{"formula": "tetragonal Y5Au2Bi", "sg": "I4/mcm, #140", "xc": "r2SCAN+rVV10", "modulus of rigidity [GPa]": 27, "Young modulus [GPa]": 71}
{"formula": "monoclinic ZnRhO3", "sg": "C2/m, #12", "xc": "r2SCAN", "modulus of rigidity [GPa]": 40, "Young modulus [GPa]": 111}
{"formula": "orthorhombic TbRu2P", "sg": "Pnma, #62", "xc": "r2SCAN", "modulus of rigidity [GPa]": 57, "Young modulus [GPa]": 156}
{"formula": "orthorhombic CeTbSe3", "sg": "Fddd, #70", "xc": "r2SCAN", "modulus of rigidity [GPa]": 23, "Young modulus [GPa]": 58}
{"formula": "monoclinic TiSnO4", "sg": "P2/c, #13", "xc": "r2SCAN", "modulus of rigidity [GPa]": 97, "Young modulus [GPa]": 253}
{"formula": "rhombohedral NiNb3F18", "sg": "R-3, #148", "xc": "r2SCAN+rVV10", "modulus of rigidity [GPa]": 15, "Young modulus [GPa]": 37}
{"formula": "rhombohedral Ca2Bi12Se21", "sg": "R-3, #148", "xc": "r2SCAN+rVV10", "modulus of rigidity [GPa]": 15, "Young modulus [GPa]": 40}
{"formula": "Sc2CoIn", "sg": "Fm-3m", "xc": "r2SCAN", "modulus of rigidity [GPa]": 47, "Young modulus [GPa]": 120}
{"formula": "rhombohedral Ti3N2", "sg": "R-3c, #167", "xc": "r2SCAN", "modulus of rigidity [GPa]": 143, "Young modulus [GPa]": 359}
{"formula": "Li4Mn2TiSnO8", "sg": "P4122", "xc": "r2SCAN+U", "modulus of rigidity [GPa]": 54, "Young modulus [GPa]": 139}
{"formula": "orthorhombic K3HgInS4", "sg": "P212121, #19", "xc": "r2SCAN", "modulus of rigidity [GPa]": 10, "Young modulus [GPa]": 26}
{"formula": "half-Heusler ThPtSn", "xc": "r2SCAN", "modulus of rigidity [GPa]": 46, "Young modulus [GPa]": 122}
{"formula": "tetragonal KIr2ZnGe2", "sg": "P4/nmm, #129", "xc": "r2SCAN+rVV10", "modulus of rigidity [GPa]": 21, "Young modulus [GPa]": 49}
{"formula": "rhombohedral MnGeTe2", "sg": "R-3m, #166", "xc": "r2SCAN", "modulus of rigidity [GPa]": 32, "Young modulus [GPa]": 80}
{"formula": "rhombohedral Y3Hf3TiN8", "sg": "R-3m, #166", "xc": "r2SCAN", "modulus of rigidity [GPa]": 151, "Young modulus [GPa]": 365}
{"formula": "orthorhombic GeV2O5", "sg": "Cmcm, #63", "xc": "r2SCAN", "modulus of rigidity [GPa]": 85, "Young modulus [GPa]": 223}
{"formula": "Pr5InAs4", "sg": "Cmcm", "xc": "r2SCAN+rVV10", "modulus of rigidity [GPa]": 41, "Young modulus [GPa]": 103}
{"formula": "trigonal PtSn4Te2", "sg": "P-3m1, #164", "xc": "r2SCAN", "modulus of rigidity [GPa]": 10, "Young modulus [GPa]": 29}
{"formula": "monoclinic Ti3NbGaGe7", "sg": "C2, #5", "xc": "r2SCAN", "modulus of rigidity [GPa]": 96, "Young modulus [GPa]": 230}
{"formula": "tetragonal NaLiBe3O4", "sg": "I4/m, #87", "xc": "r2SCAN", "modulus of rigidity [GPa]": 83, "Young modulus [GPa]": 209}
{"formula": "Sr4Ti3GeO12", "sg": "R-3m", "xc": "r2SCAN", "modulus of rigidity [GPa]": 124, "Young modulus [GPa]": 306}
{"formula": "Lu5MgAl5SiO18", "sg": "P21", "xc": "r2SCAN", "modulus of rigidity [GPa]": 128, "Young modulus [GPa]": 322}
{"formula": "α-EuB2O4", "xc": "r2SCAN", "modulus of rigidity [GPa]": 38, "Young modulus [GPa]": 98}
{"formula": "orthorhombic SrCa2SnTe4", "sg": "Pmm2, #25", "xc": "r2SCAN", "modulus of rigidity [GPa]": 23, "Young modulus [GPa]": 57}